Calculated properties

clean β-Ga₂O₃ (010) surface, ordered monolayer of the carboxylic acid C5H10O2 (R-COOH → RCOO* + H*, R = butyl, H* on a surface anion), areal density 2.91 nm⁻², 2-molecule supercell; rev-vdW-DF2; gauche defect count of the molecular tails: 0 per cell; avg. no. of bonds to substrate: 2 per molecule; average adsorbate–substrate bond length d(O–Ga): 2.02 Å
tantalum nitride (#189), germanium interstitial migration; DFT (r2SCAN); germanium Bader net charge in the minimum-energy state: -0.74 e; μ(Ge) in the lowest-energy state: 0 μB; defect relaxation volume in the ground state: 20.3 Å³; shortest Ge–N interatomic distance in the most stable configuration: 2.21 Å; shortest Ge–Ta interatomic distance in the most stable configuration: 2.32 Å
Cl on O's site in amorphous In-Zn oxide (In:Zn = 5:1), mean over sites; HSE06 (relaxed in HSE06) (remark: a learned potential made the glass; not checked against measurements; a lower hop is often missed; one hop doesn't show how mobile it is); minimum single-hop activation energy for Cl migration, q = +1: 1.98 eV
InN (101̄0) surface, otherwise clean, reaction CH3* + H* → CH4(g) (recombinative desorption) at two top atoms that face each other across a trough (In-CH3 and N-H), A = 1.61 nm² per surface cell; r2SCAN+rVV10; d(C–H) at the TS (bond formed): 1.36 Å; transition-state interatomic distance of the In–C bond broken in the reaction: 2.48 Å; transition-state interatomic distance of the N–H bond broken in the reaction: 1.40 Å; minimum possible magnitude of the imaginary frequency at the saddle point: 1374 cm⁻¹
ferroelectric lithium tantalate, Be_Li; DFT (r2SCAN) (remark: this charge state isn't settled); minimum Be–O interatomic distance in charge state 0: 1.58 Å; Be off-site displacement, q = 0: 0.57 Å
In-Ga-O in the amorphous phase (In:Ga at. ratio 1:5), O atom (bonded to 3 Ga; 2.64 Å from the defect) at an O vacancy holding one H (charge -1; as H on metal; the missing O was bonded to 3 Ga; nearest metals Ga at 1.4 Å, Ga at 1.9 Å, Ga at 2.0 Å, Ga at 3.2 Å and Ga at 3.5 Å); DFT (r2SCAN) (remark: such values missed their lab check; a learned potential made the glass; metals trap two of the electrons, and in HSE06 such forms are almost never as stable as charge +1); ¹⁷O quadrupolar coupling constant C_Q: 5.19 MHz; η (EFG): 0.04
SiH2I adsorbed on Si-terminated CoSi2(111) precovered with 1.8 PF3 per nm², 1.12 nm² cell; r2SCAN+rVV10//rev-vdW-DF2 (remark: the same calculation in rev-vdW-DF2 missed its lab check on clean surfaces); formation energy w.r.t. SiH₄(g) + HI(g) + H₂(g): -1.98 eV; coverage-induced change in adsorption energy from the clean surface (positive if weaker): -0.02 eV
bixbyite yttrium oxide, Al_Y–N_O center, charge 0, spin 1/2, on the Y site with 6 O at a mean 2.28 Å, about C1 symmetry, nucleus: Y with 5 O at 2.17 to 2.36 Å and 1 N at 2.56 Å, 2.56 Å from the atom with the most spin; hybrid DFT (HSE06); atomic spin population (Voronoi partitioning): 0.022 electrons; integrated s spin density inside the atomic PAW sphere: 0.002 electrons; p-orbital spin population in the atom's PAW sphere: 0.017 electrons; integrated d spin density inside the atomic PAW sphere: 0.015 electrons; Nf↑ − Nf↓ in the atom's PAW sphere: 0.005 electrons
Sb_Si at the coincidence-site-lattice interface between Si-terminated CoSi₂(111) and bilayer graphene, a single solute atom per 1.10 nm², 3:7 in-plane cell ratio, misoriented by 10.9°, graphene strained 0.1%/0.1%; r2SCAN+rVV10 (remark: not checked against measurements; an idealized interface, with no sites tried inside the graphene); minimum segregation energy over all sites, relative to a substitutional site in bulk CoSi₂ (negative if bound): -2.13 eV
reaction Rh(hfac)(CO)2* → Rh(CO)2* + hfac* on Rh(111) precovered with 23.5 B per nm², 1.57 nm² cell, hfac: hexafluoroacetylacetonate; r2SCAN+rVV10//rev-vdW-DF2 (remark: the same calculation in rev-vdW-DF2 missed its lab check on clean surfaces' barriers; the layer has a lower arrangement that the search missed; the saddle has no imaginary mode on a rigid slab; the surface itself rearranges; the search may have missed a lower arrangement of the layer; DFT didn't follow the whole path; an earlier saddle may be higher; the slab's lower magnetic state isn't used); apparent activation barrier, referenced to the gas-phase reactant: -3.24 eV; change in transition-state energy from the clean surface, with both energies relative to the gas: 0.13 eV
Al(111) with no preadsorbed species, band of the symmetric N-C stretch of CH3 bonded to N (one mode per cell) at the reacting site after the step SiMe3* → SiMe2* + Me* (earlier: SiMe3(NMe2) dissociates at its bond to NMe2), in-plane cell area of 1.1 nm²; DFT (PBEsol) (remark: such values missed their lab check in r2SCAN+rVV10; the product may have lower forms); harmonic vibrational frequency: 902 cm⁻¹
MgO (Fm-3m), B on Mg's site next to a vacancy of Mg, charge -1; DFT (r2SCAN); mean QTAIM charge q(O) of 2 atoms 1.3 Å from the centre of the defect: -1.65 e; Bader charge on a single O atom at 2.0 Å from the defect centre: -1.67 e; mean QTAIM charge q(Mg) of 2 atoms 2.6 Å from the centre of the defect: 1.66 e; mean QTAIM charge q(O) of 2 atoms 2.7 Å from the centre of the defect: -1.64 e; Bader charge on a single O atom at 2.9 Å from the defect centre: -1.64 e; mean QTAIM charge q(O) of 2 atoms 3.3 Å from the centre of the defect: -1.64 e
gaseous Ca(OH), name: hydroxocalcium; binary-encounter-Bethe (BEB) theory on G0W0 levels//ωB97X-D3(BJ) (remark: not checked against measurements); electron energy E_max at peak ionization cross section: 46 eV
bare (111)-oriented iridium surface, ordered monolayer of the sulfonic acid C6H6O3S (R-SO3H → RSO3* + ½ H2, R = phenyl); rev-vdW-DF2 (remark: this kind of calculation missed its lab check); surface density that minimises the energy per adsorbed molecule (3.93, 4.49 and 5.24 compared): 5.24 molecules/nm²
dissociation of adsorbed SiH₂I₂ into adsorbed SiHI₂ and H on the Si-terminated C54-TiSi₂(111) surface precovered with 10.3 CH₃/nm², in-plane cell area 1.36 nm²; rev-vdW-DF2 (remark: this method missed its lab check on clean surfaces' barriers; the surface itself rearranges; the layer rearranges into a lower form than its reference; the layer has a lower arrangement that the search missed; counts from the reactant's rearranged layer; may include a further rebuilding of the surface; the barrier may be too low, as DFT didn't follow the whole path); activation energy from the adsorbed reactant: 1.43 eV
Al3Ta (I4/mmm), interstitial N next to a vacancy of Al, vacancy on the 2b Al site, D022 structure; RPBE (remark: not checked against measurements); defect formation energy relative to the lowest-energy N site at the Al-rich limit where a native defect becomes spontaneous: 1.95 eV; defect formation energy relative to the lowest-energy N site at the Ta-rich limit where a native defect becomes spontaneous: 0.04 eV; ΔEf relative to the most stable N site (midpoint chemical potentials): 0.61 eV
cation-deficient wurtzite AlN with 2.08% of cation sites vacant to compensate Hf on 6.25% of cation sites, (0001) film, +2% biaxial strain, one Al₄₄Hf₃N₄₈ SQS, lowest-barrier unconstrained switching path found, 48 f.u.; DFT (PBEsol) (remark: not checked against measurements); energy barrier to polarisation reversal, ΔEb: 68.0 meV per formula unit
C on Si's site near the interface of nitrided SiO2 on the polar faces of 4H-SiC, 0.9 Å into the amorphous SiO2 from interface 2, the C face, (000-1), of 4H-SiC against nitrided SiO2, at a site bonded to 1 C + 3 O; hybrid DFT (HSE06) (remark: one site in one model; its depth differs with its charge); net spin moment of the cell at charge -2: 0.00 μB; closest-neighbor bond length of the C atom, to O, charge state -2: 1.198 Å; net atomic charge on the C atom from IAO population analysis, charge state -2: 0.24 e
initially clean In₀.₅Ga₀.₅As(110) after adsorption of 4.1 Cl atoms per nm², surface area of 1.46 nm² per cell; r2SCAN+rVV10 (remark: a rebuilt layer, which a real surface needn't reach; the alloy is an ordered stand-in); Bader charge before modification (mean), lifted surface In bonded to 2 added Cl: 0.74 e; ⟨q_Bader⟩ after modification, lifted surface In bonded to 2 added Cl: 1.18 e; d_avg of uncleaved indium–arsenic back bonds before the surface is modified (surface In subsequently raised and coordinated by 2 added Cl): 2.603 Å; mean d(In–As) of intact back bonds after modification (lifted surface In bearing 2 added Cl): 2.693 Å
aqueous cleavage of the Ge-H bond of GeH3-H by F⁻ with NH4⁺, 1 M pre-complexed etchant, +3 explicit H2O, direct reaction, no adduct formed; ωB97M-V/SMD//B3LYP-D4 (remark: this method missed its lab check; ωB97M-V's barriers for Ge and SiGe are far above those from measured etch rates); gas-phase electronic component of the free-energy barrier at 25 °C: 61.3 kJ mol⁻¹; solvation contribution to the Gibbs free energy of activation (implicit solvent, 25 °C): 49.2 kJ mol⁻¹; ZPE contribution to ΔG‡ at 25 °C: -3.0 kJ mol⁻¹; thermal enthalpy contribution to ΔG‡ at 25 °C: 0.6 kJ mol⁻¹; -TΔS term in the Gibbs free energy barrier at 25 °C: 40.6 kJ mol⁻¹
gaseous ZnCp2, name: bis(cyclopentadienyl)zinc; G0W0@ωB97X-D3(BJ)//ωB97X-D3(BJ) (remark: not checked against measurements); ionisation energy of occupied level 20, counted from the highest, degenerate levels grouped: 26.1 eV; ionisation energy of occupied level 21, counted from the highest, degenerate levels grouped: 27.1 eV
AlMe2(OiPr) adsorbed on fluorinated rutile TiO2(110), with 5.2 terminal F and 5.2 bridging F per nm², non-dissociative adsorption, θ = 0.87 nm⁻²; HSE06-D3//r2SCAN+rVV10 (remark: not checked against measurements; depends on the slab's thickness; counts from the monomer, though the vapour can be largely dimers; the surface is metastable, as it has a lower form; at best metastable, as a reacted form is lower in r2SCAN+rVV10; a bond of the surface opens); E_ads (negative for stable adsorption): -1.61 eV
polar orthorhombic (Pca21) ZrO₂ with V on 6.25% of the cation sites and N on 3.12% of the anion sites, zero stress, single Zr₃₀V₂O₆₂N₂ SQS, homogeneous polarization switching via Pbcm, O ions crossing the cation planes; DFT (PBEsol) (remark: not checked against measurements); energy barrier to polarisation reversal, ΔEb: 122.4 meV per formula unit; ΔE(reversed − initial), same dopant site occupancy: 0.3 meV per formula unit; half the switched polarization along c: 71.3 μC/cm²
H-elimination step Mo((CH₃)₃CN)2(N(CH₃)₂)2* → Mo(CH₃C(CH₂)(CH₃)N)((CH₃)₃CN)(N(CH₃)₂)2* + H* on an Mo(110) surface carrying 14.3 Al atoms nm⁻², in-plane cell area 1.75 nm²; optB88-vdW//rev-vdW-DF2 (remark: the same calculation in rev-vdW-DF2 missed its lab check on clean surfaces' barriers); activation energy from the adsorbed reactant: 1.28 eV; apparent activation barrier, referenced to the gas-phase reactant: -0.93 eV; change in transition-state energy from the clean surface, with both energies relative to the gas: 2.89 eV